Simulation summary

PET-OMat-S (machine-learned potential) run on La₆IrCo (R-3) finished: ΔH_f = -0.24 eV/atom
DFT-r2SCAN run on Y₂Cu₄Al₃Ga (Amm2) finished: ΔH_f = -0.43 eV/atom
optB88-vdW run on HfZrSiGeO₈ (I-4m2) finished: ΔH_f = -3.12 eV/atom
SCAN+rVV10 run on Au2In3 (P-3m1) finished: ΔH_f = -0.28 eV/atom
r2SCAN+D3(BJ) run on Cu₂SnCl₆ (R3), 2D sheet, 1 layer finished: ΔH_f = -0.87 eV/atom
DFT-HSE06 run on Sr₂PbSnO (P4/mmm) finished: ΔH_f = -1.21 eV/atom
r2SCAN+rVV10 run on ordered SrTe₀.₅Se₂.₅ (Cmm2) finished: ΔH_f = -1.15 eV/atom
PET-OMat-S (machine-learned potential) run on SrCuGe (P6₃/mmc) finished: ΔH_f = -0.42 eV/atom